Simulation summary

1. SiS2 [P21/c], O on S's site, site 4e at 0.25 0.14 0.49: r²SCAN+rVV10 with HSE06 band edges full width at half maximum of the emission band at 300 K for electron capture at charge +1 0.41 eV